Crystal; Space group; Case; Theory; Enthalpy of formation [eV/atom]
Ca6SnGeO2; P4/mmm; (1,1) superlattice; SOGGA; -1.6